We ran r²SCAN+U on α-quartz-type FePO4 in P3121 and found that its electron mass (in the ab plane) is 15 m_e.
When K2Y2PaSe6 in C2/m is calculated with r²SCAN+rVV10, the electron mass (at 8° from a) is 1.6 m_e, the electron mass (along b) is 1.8 m_e and the electron mass (at 8° from the normal to the ab plane) is 2.3 m_e.
We ran r2SCAN on Ce1 Li2 O2 Pr1 Te2 in P4mm and found that its electron mass (in the ab plane) is 9.1 m_e and its electron mass (along c) is 12 m_e.
We ran r²SCAN+rVV10 on cesium lanthanum cadmium telluride (CsLaCdTe$_3$) in Cmcm and found that its electron mass (along a) is 0.36 m_e, its electron mass (along c) is 1.1 m_e and its electron mass (along b) is 1.8 m_e.